r2SCAN+rVV10 predicts that C7H14ClN10O6Pr in P-1, No. 2 has a mean Bader charge (Pr) of 2.35 e, a mean Bader charge (C) of 1.13 e, a mean Bader charge (O) of -1.27 e, a mean Bader charge (N) of -0.63 e, a mean Bader charge (H) of 0.32 e and a mean Bader charge (Cl) of -0.76 e.